DFT results

Q: What does r²SCAN+rVV10 give for a vacuum-separated ZrO2 (100) slab containing 8 cation planes and constructed from the tetragonal structure (space group P42/nmc) (indexed on a 3.6 × 3.6 × 5.2 Å cell, with 3 × (O replaced by 2 F) on each face per 37 Å² cell) (remark: not checked against measurements; it may have no barrier to the lower form; only metastable)?
A: The interlayer spacing between cation layers 1 and 2 (numbered from the surface with the higher vacuum level) is 1.987 Å, the interlayer spacing between cation layers 2 and 3 (numbered from the surface with the higher vacuum level) is 1.750 Å, the interlayer spacing between cation layers 3 and 4 (numbered from the surface with the higher vacuum level) is 1.843 Å, the interlayer spacing between cation layers 4 and 5 (numbered from the surface with the higher vacuum level) is 1.786 Å, the interlayer spacing between cation layers 5 and 6 (numbered from the surface with the higher vacuum level) is 1.777 Å and the interlayer spacing between cation layers 6 and 7 (numbered from the surface with the higher vacuum level) is 1.958 Å.

Q: What does r²SCAN+rVV10 give for a free-standing (-101) film of 8 cation layers cut from monoclinic (P21/c) Hf0.5Zr0.5O2 (Hf and Zr in alternate planes, with 1 H2O taken up on each face per 35 Å² cell) (remark: not checked against measurements)?
A: The interlayer spacing between cation layers 1 and 2 (numbered from the surface, averaged over both faces) is 1.863 Å, the interlayer spacing between cation layers 2 and 3 (numbered from the surface, averaged over both faces) is 2.044 Å, the interlayer spacing between cation layers 3 and 4 (numbered from the surface, averaged over both faces) is 1.986 Å and the interlayer spacing between cation layers 4 and 5 (numbered from the surface, averaged over both faces) is 1.971 Å.

Task: estimate the r²SCAN+rVV10 result for a freestanding (001)-oriented antipolar Pbca HfO2 thin film with a thickness of 6 cation layers (indexed on a 10.0 × 5.2 × 5.0 Å cell, with 2 × (O replaced by 2 F) on each face per 52 Å² cell) (remark: not checked against measurements).
Answer: interlayer spacing between cation layers 1 and 2 (numbered from the surface, averaged over both faces) 2.365 Å, interlayer spacing between cation layers 2 and 3 (numbered from the surface, averaged over both faces) 2.556 Å and interlayer spacing between cation layers 3 and 4 (numbered from the surface, averaged over both faces) 2.514 Å

Task: estimate the r²SCAN+rVV10 result for an isolated slab of 6 cation layers cleaved from bulk rutile TiO2 (P42/mnm) along the (101) plane (at -2% biaxial strain, bare) (remark: not checked against measurements).
Answer: interlayer spacing between cation layers 1 and 2 (numbered from the surface, averaged over both faces) 2.384 Å, interlayer spacing between cation layers 2 and 3 (numbered from the surface, averaged over both faces) 2.599 Å and interlayer spacing between cation layers 3 and 4 (numbered from the surface, averaged over both faces) 2.454 Å

Q: What does r²SCAN+rVV10 give for a freestanding (10-10)-oriented α-Al2O3 (corundum structure, R-3c) film 12 cation layers thick (indexed on a 4.8 × 4.8 × 13.0 Å cell, with 2 H2O taken up on each face per 62 Å² cell) (remark: not checked against measurements)?
A: The interlayer spacing between cation layers 1 and 2 (numbered from the surface, averaged over both faces) is 1.353 Å, the interlayer spacing between cation layers 2 and 3 (numbered from the surface, averaged over both faces) is 1.411 Å, the interlayer spacing between cation layers 3 and 4 (numbered from the surface, averaged over both faces) is 1.360 Å, the interlayer spacing between cation layers 4 and 5 (numbered from the surface, averaged over both faces) is 1.375 Å, the interlayer spacing between cation layers 5 and 6 (numbered from the surface, averaged over both faces) is 1.369 Å and the interlayer spacing between cation layers 6 and 7 (numbered from the surface, averaged over both faces) is 1.374 Å.